First-principles data

Within HSEsol, the (0001) ilmenite-type magnesium metagermanate surface (9.2 Å film) is found to have an electron affinity of 1.6 eV. Within PET-MAD-S 1.6 (machine-learned potential), Br2 Cs3 I2 Rb1 in R-3m, No. 166 is found to have an elastic stiffness constant C44 of 9.06 GPa.